GeSSe in P3m1, 2D sheet, 4 monolayers by SCAN (remark: doubtful: the gap is so narrow that the bands may be crossed or inverted) => computed smallest direct gap 0.607 eV
TiNbRu2 in Fm-3m by PET-OMat-S (machine-learned potential) => volume 15.4 Å³ per atom
wurtzite cadmium oxide in P63mc, (10-10) surface plane, slab thickness = 12.4 Å by DFT-r2SCAN => electron affinity 5.24 eV
In2SbBi in P21/m, (010) surface, 9.7 Å film by DFT-PBEsol => work function 4.09 eV
InAl2P2As in Imm2 by PET-OMat-S (machine-learned potential) => volume 23.4 Å³ per atom
In5GaSe6 in Cm by r2SCAN+D3(BJ) => energy of formation -0.66 eV per atom
ordered Ta0.5Nb0.5N in P-6m2, (11-20) surface plane, slab thickness = 6.0 Å by DFT-PBEsol => work function 3.72 eV
SrBiO2Cl in Cmcm, selenium-for-chlorine substitution, dopant: Se, 25% by r2SCAN+D3(BJ)-ATM => net spin moment of the cell 1 μB, largest spin moment on one atom 0.429 μB
CeNi2GaAs in I4mm, (100) surface plane, slab thickness = 4.1 Å by MACE-MPA-0 (machine-learned potential) => surface energy 1.10 J/m²
SnGe2Te3 in Cm, (010) surface plane, slab thickness = 6.5 Å by DFT-PBE => electron affinity 4.26 eV
B2 ScAl, gold-for-aluminum substitution, substituted fraction x = 1/16 by DFT-PBE => density of states within about 0.4 eV of the Fermi level 0.583 states/eV per atom
GeSi3C3Sn in P3m1, (11-20) surface plane, slab thickness = 6.7 Å by DFT (LDA) => ionization potential 4.79 eV
Sc2TiSiO7 in Cm, (010) surface plane, slab thickness = 13.2 Å by DFT-PBE => ionization potential 6.26 eV
HfGa2 in I41/amd, (001) surface plane, slab thickness = 18.9 Å by vdW-DF-C09 (remark: doubtful: it includes the strain energy of another functional's geometry) => surface energy 1.65 J/m²
SrCaTiSnO6 in Pmmm by DFT-PBEsol (remark: doubtful: it includes the strain energy of another functional's geometry) => energy of mixing from Sr2TiSnO6 and Ca2TiSnO6 in the P4/mmm structure 0.865 meV/atom
Ga2AlPAs2 in P3m1, (11-20) surface, 7.9 Å film by DFT-PBEsol => electron affinity 4.21 eV
Mg2ZnCl6, sulfur-for-chlorine substitution (next to 1 Mg and 2 Zn) in a sheet, substituted fraction x = 1/18 by DFT-PBE => substitution energy 2.63 eV
SnGe3Se2Te2 in Cm by DFT (LDA) (remark: doubtful) => hole mass (harmonic mean over directions) 0.182 m_e
ordered In0.25Ga0.75Se in Cm by PBE+D3 (remark: doubtful: it includes the strain energy of another functional's geometry) => energy of formation -0.58 eV per atom
antimony selenide (Sb2Se3) in Pnma, 2D sheet, 1L by MACE-MPA-0+D3(BJ) (machine-learned potential) => cleavage energy 0.52 J/m²
wurtzite zinc sulfide, neutral interstitial lithium atom, periodic cell with 36 atoms by DFT-PBEsol => largest shift of a host atom 0.144 Å
Cd5ZnSSe5 in P3m1, neutral Zn-on-Se antisite (site 2 of 5), 36-atom cell by PBE+D3(BJ) => largest spin moment on one atom 0.000 μB
hafnium oxide (HfO2) in P42/nmc, neutral interstitial hafnium, +3% biaxial (001) strain, 24-atom supercell, O-rich conditions by DFT-PBEsol => defect formation energy 14.11 eV
Cd6ZnHgSe8 in P1 by DFT-r2SCAN => computed band gap 0.87 eV